Task: estimate the r2SCAN+U result for potassium ferrite (#92).
Answer: density 3.26 g/cm³ and energy above competing phases 6 meV/atom

Task: estimate the r2SCAN+U result for CsFeSnF6 (#216).
Answer: formation energy -2.62 eV per atom

Task: estimate the r²SCAN result for FeGaAl (#107).
Answer: density 6.53 g/cm³, energy above competing phases 65 meV/atom, cohesive energy 3.82 eV/atom and states at Fermi level 0.03 per eV per atom

Q: What does r²SCAN give for K4CrAgSb2 (#51)?
A: The largest atomic moment is 3.99 μB, the magnetisation is 0.00 T and the lead of parallel spins over the best other order is -76 meV per magnetic atom.